First-principles data

Crystal & Case & Theory & Remark & Result \\
\hline
free-standing SLG & one impact of a neutral 25 eV Ar atom, incident along the normal, aimed at a point 0.1 Å from the highest C atom, on a line that passes 0.10 Å from C at the top and 1.36 Å from C at the top, slab at 0 K, at the moment of the greatest force on the projectile & r2SCAN molecular dynamics & one trajectory, not a mean & force on the projectile 22.0 eV/Å; distance from the projectile to the nearest C atom 1.54 Å; depth of the projectile (below the host's highest atom, negative above it) -1.24 Å; kinetic energy of the projectile 8.95 eV \\
rearranged amorphous SiO$_{2}$ with OH & one impact of a neutral 25 eV Ar atom, normal incidence, impact line 1.06 Å from an O atom 2.2 Å below the top and 1.50 Å from a Si atom 2.4 Å below the top, slab at 0 K, at peak force on the projectile & r2SCAN molecular dynamics & one trajectory, not a mean; a learned potential made the glass & force on the projectile 18.9 eV/Å; distance from the projectile to the nearest O atom 1.80 Å; depth of the projectile (below the host's highest atom, negative above it) 1.08 Å \\
reconstructed bare β-Si$_{3}$N$_{4}$(0001) & one impact of a neutral 5 eV Cl atom, incident along the normal, aimed at a point 0.1 Å from the highest Si atom, on a line that passes 0.10 Å from Si 0.6 Å below the top and 1.66 Å from N at the top, slab at 0 K, at the moment of the greatest force on the projectile & r2SCAN molecular dynamics & one trajectory, not a mean & force on the projectile 21.4 eV/Å; distance from the projectile to the nearest Si atom 1.66 Å; depth of the projectile (below the host's highest atom, negative above it) -1.14 Å; kinetic energy of the projectile 1.08 eV \\
bare Cu(111) surface & one impact of a neutral 50 eV Ar atom, polar angle of incidence 30°, impact parameters of 0.53 Å and 1.92 Å with respect to two first-layer Cu atoms, surface temperature 0 K, evaluated when the force on the projectile peaks & r2SCAN molecular dynamics & one trajectory, not a mean & force on the projectile 110.0 eV/Å; distance from the projectile to the nearest Cu atom 1.27 Å; depth of the projectile (below the host's highest atom, negative above it) -0.82 Å; kinetic energy of the projectile 11.87 eV \\
(100)-oriented Si slab with a 2×1 reconstruction and every dimer atom singly terminated by Br & one impact of a neutral 50 eV Ar atom, incident at 75° from the normal, on a line that passes 1.18 Å from Br 2.1 Å above the top and 0.66 Å from Br 2.1 Å above the top, slab at 0 K, at the moment of the greatest force on the projectile & r2SCAN molecular dynamics & one trajectory, not a mean & force on the projectile 22.0 eV/Å; distance from the projectile to the nearest Br atom 1.85 Å; depth of the projectile (below the host's highest atom, negative above it) -3.27 Å; kinetic energy of the projectile 40.66 eV \\
clean Si$_{0.5}$Ge$_{0.5}$(100)-p(2×2) surface with buckled dimers & one impact of a neutral 50 eV Ar atom, incident at 30° from the normal, on a line that passes 1.60 Å from Ge 1.5 Å below the top and 0.75 Å from Ge 2.9 Å below the top, slab at 0 K, at the moment of the greatest force on the projectile & r2SCAN molecular dynamics & one trajectory, not a mean & force on the projectile 71.7 eV/Å; distance from the projectile to the nearest Ge atom 1.43 Å; depth of the projectile (below the host's highest atom, negative above it) 1.59 Å; kinetic energy of the projectile 16.55 eV \\